{"compound": "mercury tin selenide (Hg2SnSe4)", "space_group": "I-4", "method": "r2SCAN", "calculated E_gap [eV]": 0.6}
{"compound": "Ba3Sc2F12", "space_group": "P4/mbm", "method": "HSE06", "calculated E_gap [eV]": 8.6}
{"compound": "BaNiO2", "space_group": "Cmcm", "method": "DD-r2SCANH with spin-orbit coupling", "calculated E_gap [eV]": 3.1}
{"compound": "lutetium iridium boride (LuIr3B2)", "space_group": "P6/mmm", "method": "r2SCAN", "calculated E_gap [eV]": 0.0}